First-principles data

According to r2SCAN, ZrNi4Al2 (P21/m) has an electronic DOS at the Fermi energy of 0.51 per eV per atom.